First-principles data

When a Ge atom (bonded to 1 F at 1.77 Å, 1 O at 1.89 Å and 2 Ge at 2.45 to 2.54 Å; bonded to the added F; 0.1 Å into the amorphous Al2O3 from the interface) at a Ge dangling bond (backed by three Ge) with added F (charge 0; 0.4 Å into the amorphous Al2O3 from the interface) in a stack of Al2O3 on Ge(001) is calculated with HSE06 ΔSCF (remark: atoms' shifts narrowly missed their lab check; one small model of the interface; the defect has rebonded away from its first site; includes this model's interface dipole), the BE(Ge 2p) − mean BE(Ge 2p inside defect-free Ge) is 0.68 eV. When CH<sub>2</sub>CH<sub>2</sub>OH adsorbed on (CH<sub>3</sub>)<sub>3</sub>CN-precovered Mo(110) with 2.9 (CH<sub>3</sub>)<sub>3</sub>CN per nm² (supercell area of 1.75 nm²) is calculated with optB88-vdW//rev-vdW-DF2 (remark: the same calculation in rev-vdW-DF2 missed its lab check on clean surfaces), the formation energy taking CH<sub>4</sub>(g), H<sub>2</sub>O(g) and H<sub>2</sub>(g) as reference states is 1.47 eV. When an O atom (bonded to 3 In; 2.73 Å from the defect) at an O vacancy (charge +2; the missing O was bonded to 2 In, 1 Ga and 1 Zn; nearest metals In at 2.3 Å, Zn at 2.3 Å, In at 2.9 Å, Ga at 2.9 Å and Ga at 3.4 Å) in amorphous In-Ga-Zn oxide (In:Ga:Zn = 2:3:1) is calculated with LAK on r2SCAN geometries (remark: such values missed their lab check; a learned potential made the glass), the ¹⁷O C_Q is 4.94 MHz. We ran DFT (PBEsol) on a single Ta adatom on the Rh(110) surface (remark: the same calculation in r2SCAN+rVV10 missed its lab check on metal adatoms; one such structure, met by chance) and found that its adsorption energy relative to the gas-phase atom after incorporation into or restructuring of the surface is -10.209 eV. We ran HSE06 at r2SCAN's lattice on the (O<sub>As</sub>–Si<sub>Ga</sub>) defect complex in zinc-blende GaAs (space group #216) (charge +2, Cs symmetry, local vibrational mode: the 3rd highest of 4) and found that its ω<sub>harm</sub> (64-site cell, 1 k-point) is 402 cm^-1. We ran LAK ΔSCF on r2SCAN geometries on an O atom (neighbours Zn at 1.99 Å (which has 5 O), Zn at 2.05 Å (4 O), In at 2.06 Å (4 O), Zn at 2.07 Å (5 O); 2.98 Å from the defect) at an O vacancy holding one H (charge +1; as H on metal; the missing O was bonded to 2 In and 2 Zn; nearest metals Zn at 1.9 Å, In at 2.3 Å, Zn at 2.6 Å, In at 2.7 Å and Zn at 3.1 Å) in amorphous In-Zn oxide (In:Zn = 1:2) (remark: not checked against measurements; a learned potential made the glass; without the cell's charged background, about 0.2 eV higher per unit of positive charge) and found that its O 1s core-level shift (CLS) from the mean O binding energy in the pristine film is 0.16 eV. We ran r2SCAN-D4/SMD//B3LYP-D4 on acid hydrolysis of the Ge–Si bond in the SiGe cluster model Ge(OH)<sub>3</sub>-SiH<sub>3</sub> by aqueous H<sub>3</sub>O⁺ (3 additional explicit water molecules, 1 M etchant, direct pathway without an adduct, not the lowest path found) (remark: this method missed its lab check; probably too high, as the hydronium must stay beside the bond; ωB97M-V's barriers for Ge and SiGe are far above those from measured etch rates) and found that its ΔG‡ at 25 °C (maximum rise in G from the reactants or any prior minimum) is 208.4 kJ mol⁻¹. We ran HSE06-D3(BJ)//r2SCAN+rVV10 with a ωB97M-V cluster correction on the etch step (*Ge)GeH2Cl + HF(g) → *GeH + GeH2ClF(g) (HF breaking the last Ge-Ge back bond) on Ge(111), with one H on each top Ge atom (1.25 nm² cell) (remark: r2SCAN+rVV10 missed its lab check on barriers) and found that its reaction barrier measured from the adsorbed initial state is 2.12 eV, its transition-state energy relative to the separated reactants is 1.85 eV and its transition-state energy relative to the adsorbed products is 1.92 eV. We ran harmonic transition-state theory on optB88-vdW//rev-vdW-DF2 on the reaction NiCp2* → Ni(Cp)* + (Cp)* on Ni/Si-terminated NiSi(010) (axes b < a < c) (remark: the same calculation in rev-vdW-DF2 missed its lab check on barriers; the path may rise further; only an estimate, as no saddle converged) and found that its log10 of the forward rate constant in s⁻¹ at 200 °C is 2.1, its log10 of the forward rate constant in s⁻¹ at 300 °C is 3.9, its log10 of the forward rate constant in s⁻¹ at 400 °C is 5.1, its lg(k<sub>rev</sub>/s⁻¹) at 300 °C, site-normalised, unit coverages is -15.6 and its log10 of the fraction of gas-phase collisions with the surface that lead to reaction at 300 °C is 0.0. When CH<sub>3</sub> adlayer/Al-terminated D0₂₃-ZrAl<sub>3</sub>(110) (supercell area of 1.47 nm²) is calculated with rev-vdW-DF2, the work function for an areal density of 0.7 adsorbates per nm² is 4.30 eV, the Bader net charge per adsorbed species (mean) at 0.7/nm² is -0.72 e, the work function for an areal density of 2.7 adsorbates per nm² is 4.52 eV, the Bader net charge per adsorbed species (mean) at 2.7/nm² is -0.71 e, the work function for an areal density of 4.1 adsorbates per nm² is 4.54 eV and the Bader net charge per adsorbed species (mean) at 4.1/nm² is -0.73 e. When a free-standing (010) film of 6 cation layers cut from antipolar orthorhombic (Pbca) HfO2 (indexed on a 10.0 × 5.2 × 5.0 Å cell, with 2 HF taken up on each face per 50 Å² cell) is calculated with LDA on r2SCAN+rVV10 geometries (remark: not checked against measurements; the bare film is only metastable), the energy of adsorption on the initially bare film, per HF (negative when energetically favoured) is -2.951 eV. When the [WO<sub>2</sub>(C<sub>6</sub>H<sub>5</sub>O)(OH)<sub>2</sub>]⁻ anion in water (trigonal bipyramidal, singlet, ligand bound by 1 phenolic O; ligand, in any protonation state: phenolate) is calculated with ωB97M-V/SMD//B3LYP-D4 with no outer waters, the WBO(W–O, ligand phenolic) is 0.64, the lowest Wiberg bond index (WBI) among the tungsten–oxo bonds is 1.55, the largest Wiberg index of the W–oxido bonds is 1.59, the minimum tungsten–hydroxide Wiberg bond index is 0.63 and the greatest Wiberg bond index from W to a hydroxido ligand is 0.73. When Mo on Ga's site in β-Ga2O3 (space group C2/m) (charge +2, spin 1/2, on the Ga site with 6 O at a mean 2.00 Å, about Cs symmetry, nucleus: Ga with 6 O at 1.91 to 2.11 Å, 3.14 Å from the atom with the most spin, mean of 2 alike) is calculated with hybrid DFT (HSE06) (remark: the isotropic part lacks core polarization), the principal value of A(⁶⁹Ga) closest to zero is 124 MHz, the ⁶⁹Ga A-tensor eigenvalue of intermediate magnitude is 124 MHz and the gallium-69 hyperfine parameter along the principal axis of strongest coupling is 135 MHz. When the (C<sub>N</sub>–Ga<sub>Al</sub>) defect complex in w-AlN (charge 0, spin 1/2, about C1 symmetry, nucleus: N with 4 Al at 1.89 to 1.91 Å, 3.02 Å from the atom with the most spin) is calculated with DD-PBE0 on HSE06 geometries, the isotropic hyperfine parameter A<sub>iso</sub> of ¹⁴N is 4.20 MHz, the axial part b of the ¹⁴N hyperfine interaction (A∥ = a<sub>iso</sub> + 2b) is 2.22 MHz, the ¹⁴N quadrupole coupling constant e²qQ/h is -0.15 MHz and the net spin within the atom's Voronoi cell is 0.039 electrons. When the reaction NH2* → NH* + H* (decomposition of an adsorbed fragment; the group's H moves to a surface C atom that is two bonds from its site) at two neighbouring top atoms (C-NH2 and bare C) on otherwise H-covered diamond(111) (0.88 nm² cell) is calculated with HSE06-D3(BJ)//r2SCAN+rVV10 (remark: its k-points omit Γ, so the gap may be too wide), the computed HOMO–LUMO gap of the thin slab before reaction (including surface states) is 2.93 eV, the vacuum-referenced highest occupied level of the unreacted slab is -4.61 eV, the lowest unoccupied orbital energy of the unreacted slab on the vacuum scale is -1.69 eV, the computed HOMO–LUMO gap of the thin slab at the TS (including surface states) is 1.75 eV and the computed post-reaction bandgap of the thin slab with surface states included and the products still adsorbed is 1.92 eV. When the reaction Si-O + H2S → Si-SH + H-O of one molecule with one Si-O bond in methyl-terminated OSG (SiCOH) with Me/Si ≈ 0.33 (Si<sub>30</sub>C<sub>10</sub>O<sub>55</sub>H<sub>30</sub> cell) (for one 1.63 Å Si–O bond chosen for its low-energy transition state, attacked Si coordinated by 4 O, leaving O by 2 Si, Si–O–Si angle 126°) is calculated with rev-vdW-DF2 on r2SCAN+rVV10 geometries (remark: not checked against measurements; the glass is a bond-switching model), the ΔE(free molecule + empty glass → pre-reaction complex) is -0.46 eV. When the second intermediate in the aqueous cleavage of the Hf-O bond of Hf(OH)3-OTi(OH)3 (a cluster model of doped or mixed HfO2) by HF (3 further explicit waters, etchant at 1 mol/L, a path on which the metal first binds the new group; at this point: with the bond whole and a new group other than water on the metal) is calculated with ωB97M-V/SMD//B3LYP-D4, the Wiberg bond index of the Hf–O bond to the leaving group is 0.48. We ran TASK on defect complex of N_O and H near the interface of amorphous Al<sub>2</sub>O<sub>3</sub> on amorphous InGaZnO<sub>4</sub> (a-InGaZnO<sub>4</sub> side of interface 2, d = 0.6 Å) (remark: one site in one model; a metastable level in HSE06; the passivant doesn't stay bonded at the defect; includes a wider rearrangement of the stack; an unsure charge correction; the same calculation in HSE06 missed its lab check) and found that its (+6/+5) charge transition level above the VBM of amorphous InGaZnO<sub>4</sub> is 1.16 eV. When an O atom (bonded to 1 In and 3 Zn; 3.14 Å from the defect) at an O vacancy with one H 3.6 Å away (charge -1; as H on metal; the missing O was bonded to 1 In and 3 Zn; the metals nearest to the vacant site are In at 2.0 Å, Zn at 2.1 Å, In at 2.4 Å, In at 2.6 Å and Zn at 3.1 Å) in amorphous oxide of In and Zn in the atomic ratio 1:1 is calculated with DFT (r2SCAN) (remark: such values missed their lab check; a learned potential made the glass; it may ionize in a larger cell; metals trap two of the electrons, and in HSE06 such forms are almost never as stable as charge +1), the ¹⁷O C_Q is -2.96 MHz and the asymmetry parameter η of the electric field gradient tensor is 0.50. When an In atom (neighbours O at 2.07, 2.08, 2.11, 2.12 and 2.26 Å; nearest metal Ga at 3.02 Å; 2.19 Å from the defect) at an O vacancy (charge +2; the missing O was bonded to 2 In and 1 Ga; nearest metals Ga at 2.1 Å, In at 2.2 Å, In at 2.4 Å, Ga at 2.9 Å and Ga at 3.4 Å) in amorphous oxide of In and Ga in the atomic ratio 1:2 is calculated with LAK on r2SCAN geometries (remark: such values missed their lab check, which had only other elements; a learned potential made the glass), the C_Q (e²qQ/h) of ¹¹⁵In is -222 MHz and the asymmetry parameter η of the electric field gradient tensor is 0.46. We ran PW6B95-D3(BJ)//ωB97X-D3(BJ) (ωB97X-V for some structures) on an intermediate in the oxidative addition reaction Ru(CO)<sub>3</sub> + GeH<sub>4</sub> → RuH(GeH<sub>3</sub>)(CO)<sub>3</sub> in the gas phase (singlet state, old and new bonds both present) (remark: not checked against measurements) and found that its H<sub>rel</sub> (298 K, separated reactants as zero) is -112.9 kJ mol⁻¹. We ran harmonic transition-state theory on RPBE//rev-vdW-DF2 on the reaction Pt(Cp)* + O* → Pt(cyclo[CCHCHCHCH])* + OH* on Pt(111) and found that its log10(k<sub>f</sub>/s⁻¹) at 200 °C, per site at unit coverages is -4.9, its log10(k<sub>f</sub>/s⁻¹) at 300 °C, per site at unit coverages is -2.0 and its log10(k<sub>f</sub>/s⁻¹) at 400 °C, per site at unit coverages is 0.0. When Sb<sub>Ga</sub> in zinc-blende GaP (spin magnetic moments of 0 and 1 μB in charge states 0 and -1, respectively) is calculated with HISS (remark: such values missed their lab check), the E<sub>rel</sub> (q = 0, from the q = -1 geometry) is 0.35 eV, the S<sub>HR</sub> in charge state 0, from the geometry of charge state -1 is 21, the ħω_eff, charge state q = 0, along the 0/-1 configuration coordinate is 16 meV, the ħω_eff, charge state q = -1, along the 0/-1 configuration coordinate is 9 meV and the 0 K emission peak width (FWHM) for capture of a VBM hole by the -1 charge state is 0.11 eV. When interstitial N in GaAl3P4 (space group P-43m) (an ordered alloy) is calculated with r2SCAN with HSE06 band edges (remark: a lower state may be missing), the lowest stable defect charge state is -1 e. When the (Nb<sub>Zr</sub>–v<sub>O</sub>) defect complex in baddeleyite (ZrO<sub>2</sub>) (charge -1, spin 1, on the O site with 4 Zr at a mean 2.21 Å, about C1 symmetry, nucleus: O with 2 Zr at 2.01 to 2.09 Å and 1 Nb at 2.14 Å, 2.14 Å from the atom with the most spin) is calculated with DD-PBE0 on HSE06 geometries, the isotropic ¹⁷O hyperfine constant A<sub>iso</sub> is 2.45 MHz, the electron–nuclear dipolar coupling constant T for ¹⁷O (A∥ = A<sub>iso</sub> + 2T) is -1.50 MHz, the quadrupolar coupling constant χ of oxygen-17 is -1.35 MHz and the net spin within the atom's Voronoi cell is 0.071 electrons. When InSb (F-43m) with Ge on 1.56% of the Sb sites (2.3×10²⁰ cm⁻³) (periodic array of neutral dopants, at the undoped r2SCAN+rVV10 lattice, no spin-orbit coupling) is calculated with TASK on r2SCAN geometries (remark: not checked against measurements), the hole–dopant coupling strength (RMS matrix element × cell volume, Δk = 0.42 Å⁻¹, 0.18 eV from the VBM) is 47 eV Å³. When AlCl3* on acac-precovered Al3Sc(111) (mixed Al–Sc termination, 2.5 acac ligands/nm²) (2.03 nm² cell, acac: acetylacetonate) is calculated with optB88-vdW//rev-vdW-DF2 (remark: the same calculation in rev-vdW-DF2 missed its lab check on clean surfaces; the layer rearranges into a higher form than its reference, and a lower one may exist), the E<sub>ads</sub> (negative if bound) is -2.04 eV. When a Zn atom (neighbours O at 1.92, 1.96 and 2.01 Å; nearest metal In at 2.73 Å; 1.93 Å from the defect) at an O vacancy with one H 2.6 Å away (charge 0; as H on metal; the missing O was bonded to 3 In and 1 Zn; the metals nearest to the vacant site are In at 1.8 Å, Zn at 1.9 Å, In at 2.2 Å, In at 2.7 Å and In at 3.4 Å) in amorphous oxide of In and Zn in the atomic ratio 2:1 is calculated with LAK on r2SCAN geometries (remark: not checked against measurements; a learned potential made the glass; the structure isn't a minimum in HSE06; it may ionize in a larger cell; the isotropic part lacks core polarization; this form is never the stable one in HSE06), the isotropic HFCC of ⁶⁷Zn is 135 MHz, the principal value of A(⁶⁷Zn) with the smallest magnitude is 122 MHz, the principal ⁶⁷Zn HFCC (middle in magnitude) is 128 MHz and the principal ⁶⁷Zn hyperfine coupling constant of largest magnitude is 156 MHz. When H_i defect in amorphous In-Ga-Zn oxide, cation ratio In:Ga:Zn = 4:1:1 (realization no. 7 of the 174-atom cell) is calculated with DD-PBE0 + transition-state theory with r2SCAN prefactors (remark: a learned potential made the glass; the activation energy is too high, to judge by measurements; corrected for the glass's own relaxation), the E<sub>a</sub> from an Arrhenius fit of the defect diffusivity over 100–400 °C, charge state +1 is 0.90 eV and the log D<sub>0</sub> (base 10, D<sub>0</sub> in cm²/s) from the Arrhenius relation D = D<sub>0</sub> exp(-E<sub>a</sub>/kT), q = +1, 100 to 400 °C is -1.9. We ran harmonic transition-state theory on optB88-vdW//rev-vdW-DF2 on dissociation of adsorbed Al(CH<sub>3</sub>CH(CH<sub>2</sub>)CH<sub>3</sub>)2(Cp) into Al(CH<sub>3</sub>CH(CH<sub>2</sub>)CH<sub>3</sub>)2 and Cp, both adsorbed, on Al-terminated NiAl(100) (remark: the same calculation in rev-vdW-DF2 missed its lab check on barriers; a bond is so stretched that an adsorbate may be little more than its pieces; an adsorbate's ring lies on the surface, and has nearly left its metal; the barrier may be far too high, as the path may not begin at the reactant's lowest pose; the path may not begin at the reactant's pose) and found that its log10 of the forward rate constant in s⁻¹ at 200 °C is -0.5, its log10 of the forward rate constant in s⁻¹ at 300 °C is 1.9 and its log10 of the forward rate constant in s⁻¹ at 400 °C is 3.5. We ran PBE0-D3(BJ)//ωB97X-D3(BJ) on the gas-phase dissociative electron attachment e⁻ + Te(NHMe)(NEtMe) → Te(NHMe)⁻ + NEtMe (remark: not checked against measurements) and found that its thermochemical threshold E<sub>th</sub>(0 K) is 0.19 eV. We ran LC-ωPBE-D3(BJ)/SMD//B3LYP-D4 on the reaction of the F⁻ anion with ScCl<sub>2</sub>(H<sub>2</sub>O)–OSc(OH)<sub>2</sub>(H<sub>2</sub>O) (model compound for Sc<sub>2</sub>O<sub>3</sub>) that cleaves the Sc–O linkage in water (pathway with the entering group first bound to the metal, at 1 M etchant with 3 more explicit waters) (remark: this method missed its lab check; another path, with a much lower barrier, may be taken instead; the metal has fewer neighbors than in many solids, so may react far more easily than its film; the metal may hold too few waters; ωB97M-V's barriers on metals are below measured ones; forms with a further bridge, which can be much lower, were left out) and found that its ΔG‡ at 25 °C (maximum rise in G from the reactants or any prior minimum) is 48.5 kJ mol⁻¹ and its log10(k<sub>Eyring</sub>/s⁻¹) per bond at 25 °C with 1 mol/L etchant is 4.3.